Computed values

1. Sn₃La₆O₂ [I4/mmm], (1 0 1) slab, 9.5 Å film: r²SCAN+D3(BJ) N(E) within ~0.2 eV of E_F 0.792 states/eV per atom
2. NiSeS [P213]: DFT (PBEsol) N(E) within ~0.4 eV of E_F 0.643 states/eV per atom
3. Ta₂LaBa₃O₉ [P-3m1], Ta-site Ti (TiTa), 1 in 6: PET-OMAD-S (machine-learned potential) energy of substitution -1.65 eV
4. Ni₃Co₃FeMn [Pmmm], Mn-site Cu (CuMn), 1 in 4: r2SCAN meta-GGA N(E) within ~0.4 eV of E_F 0.735 states/eV per atom, spin polarization near E_F -60.05 %, total magnetization of the cell 52.11 μ_B, largest single-site spin moment (m_max) 3.521 μ_B
5. Ag2SiSe3 [Cmc21], (100) surface, 6.0 Å film: HSE06 hybrid DFT calculated smallest direct gap 2.590 eV
6. Au₂Nb [P6/mmm], (11-20) slab, 4.6 Å film: r2SCAN meta-GGA N(E) within ~0.2 eV of E_F 1.259 states/eV per atom
7. TaCs₂F₂Br₄ [C2/m], (1 1 0) slab, 6.1 Å film: r²SCAN+rVV10+SOC calculated VBM–CBM gap 0.00 eV
8. In₄NP₃ [P3m1]: r²SCAN+D3(BJ) atomic volume 22.8 Å3/atom